Formula	Symmetry	Case	observed	Theory	Result
perovskite calcium zirconium sulfide	Pnma	-	-	r²SCAN+rVV10	theoretical density 3.44 g/cc; energy above the convex hull of competing phases 18 meV/atom; cohesive energy 5.53 eV per atom
AlAc3Se6	Cmc21	-	-	r²SCAN+rVV10	theoretical density 6.18 g/cc; energy above the convex hull of competing phases 29 meV/atom; cohesive energy 5.19 eV per atom
ordered Mg0.5Cd0.5Po	R3m	-	-	r²SCAN+rVV10	theoretical density 6.22 g/cc; energy above the convex hull of competing phases 4 meV/atom; cohesive energy 2.52 eV per atom
MoGaF6	R-3	-	-	r²SCAN+U	theoretical density 4.56 g/cc; energy above the convex hull of competing phases -5 meV/atom
L12 scandium trialuminide	Pm-3m	no spin	ScAl3 (Pm-3m): density = 3.032 g/cm³ (X-ray density)	r2SCAN meta-GGA	theoretical density 3.06 g/cc; cohesive energy 4.18 eV per atom; DOS at the Fermi level 0.297 per eV per atom
TiNi8Pb7I8O48	P1	-	-	HSE06 hybrid DFT	theoretical density 6.51 g/cc; energy above the convex hull of competing phases 25 meV/atom
ZnBe2Rh2	I4/mmm	-	-	r2SCAN meta-GGA	theoretical density 8.56 g/cc; energy above the convex hull of competing phases 70 meV/atom; cohesive energy 4.53 eV per atom; DOS at the Fermi level 0.29 per eV per atom
Zn3Mo	Pm-3m	-	-	r2SCAN meta-GGA	theoretical density 8.66 g/cc; cohesive energy 2.59 eV per atom; DOS at the Fermi level 0.213 per eV per atom
ZnTa2B	P63/mmc	-	-	r2SCAN meta-GGA	theoretical density 12.15 g/cc; cohesive energy 6.19 eV per atom; DOS at the Fermi level 0.628 per eV per atom
Bi2RhBa	Cmcm	-	-	r²SCAN+rVV10	theoretical density 9.25 g/cc; energy above the convex hull of competing phases -22 meV/atom; cohesive energy 3.96 eV per atom; DOS at the Fermi level 0.46 per eV per atom
FeCe2O5	Pnma	-	-	r²SCAN+U	theoretical density 5.97 g/cc; energy above the convex hull of competing phases 53 meV/atom
GeAs4Te8	F-43m	-	-	r²SCAN+rVV10	theoretical density 5.68 g/cc; energy above the convex hull of competing phases 42 meV/atom; cohesive energy 2.77 eV per atom
In3AsSe6	Pm	-	-	r²SCAN+rVV10	theoretical density 5.92 g/cc; energy above the convex hull of competing phases 6 meV/atom; cohesive energy 3.24 eV per atom
ordered Hf0.5Zr0.5	P4/mmm	no spin	-	r2SCAN meta-GGA	theoretical density 9.81 g/cc; cohesive energy 5.97 eV per atom; DOS at the Fermi level 1.411 per eV per atom
Al3Sc4C6	P63/mmc	-	-	r2SCAN meta-GGA	theoretical density 3.49 g/cc; energy above the convex hull of competing phases 200 meV/atom; cohesive energy 5.96 eV per atom; DOS at the Fermi level 0.48 per eV per atom
VCuO3	C2/c	-	-	r2SCAN meta-GGA	theoretical density 4.12 g/cc; energy above the convex hull of competing phases 0 meV/atom; cohesive energy 5.33 eV per atom
Pt9Tb2Ge3	C2/c	-	-	r2SCAN meta-GGA	theoretical density 16.19 g/cc; energy above the convex hull of competing phases 12 meV/atom; DOS at the Fermi level 0.35 per eV per atom
Ti6N	P-31m	no spin	-	r2SCAN meta-GGA	theoretical density 4.65 g/cc; cohesive energy 5.30 eV per atom; DOS at the Fermi level 0.753 per eV per atom
Al2Cu2Te3Se	C2	-	-	r2SCAN meta-GGA	theoretical density 5.17 g/cc; energy above the convex hull of competing phases 13 meV/atom; cohesive energy 3.53 eV per atom
Ag3PmTe3	R-3	-	-	r²SCAN+rVV10	theoretical density 7.28 g/cc; energy above the convex hull of competing phases 8 meV/atom
scheelite-type bismuth(III) arsenate	-	no spin	BiAsO4 (tetrarooseveltite, scheelite type, I41/a): density = 7.64 g/cm³ (from X-ray cell)	r2SCAN meta-GGA	theoretical density 7.60 g/cc; cohesive energy 4.18 eV per atom
Ca2Ir2Zn	Immm	-	-	r2SCAN meta-GGA	theoretical density 8.62 g/cc; energy above the convex hull of competing phases 25 meV/atom; cohesive energy 4.47 eV per atom; DOS at the Fermi level 0.44 per eV per atom
ScSCl	Pmmn	-	-	optB86b-vdW	theoretical density 2.72 g/cc; energy above the convex hull of competing phases -1 meV/atom
Y5Gd3O12	P1	-	-	r2SCAN meta-GGA	theoretical density 6.04 g/cc; energy above the convex hull of competing phases 1 meV/atom; cohesive energy 7.15 eV per atom
SnNd8Ag7Cs16Br48	Fm-3m	-	-	HSEsol	theoretical density 4.52 g/cc; energy above the convex hull of competing phases 57 meV/atom
Ta4C3N	Pm-3m	-	-	r2SCAN meta-GGA	theoretical density 14.63 g/cc; energy above the convex hull of competing phases 81 meV/atom; cohesive energy 8.21 eV per atom; DOS at the Fermi level 0.33 per eV per atom
AgY3N	Pnma	-	-	r2SCAN meta-GGA	theoretical density 5.96 g/cc; energy above the convex hull of competing phases -5 meV/atom; cohesive energy 4.92 eV per atom; DOS at the Fermi level 0.77 per eV per atom
C14 Laves phase Au2K	-	-	-	r2SCAN meta-GGA	theoretical density 10.53 g/cc; energy above the convex hull of competing phases -1 meV/atom; cohesive energy 2.90 eV per atom; DOS at the Fermi level 0.22 per eV per atom
LaPd6As4	P-6m2	-	-	r2SCAN meta-GGA	theoretical density 9.38 g/cc; energy above the convex hull of competing phases 58 meV/atom; cohesive energy 4.25 eV per atom; DOS at the Fermi level 0.46 per eV per atom
Hg2Sb2O7	Fd-3m	-	-	DFT (PBEsol)	theoretical density 8.92 g/cc; energy above the convex hull of competing phases -40 meV/atom; DOS at the Fermi level 0.02 per eV per atom
Al12Fe7	P-1	-	-	DFT (PBEsol)	theoretical density 4.77 g/cc; energy above the convex hull of competing phases 45 meV/atom; DOS at the Fermi level 0.61 per eV per atom
LiDyW2O8	P2/c	-	-	r2SCAN meta-GGA	theoretical density 7.60 g/cc; energy above the convex hull of competing phases -16 meV/atom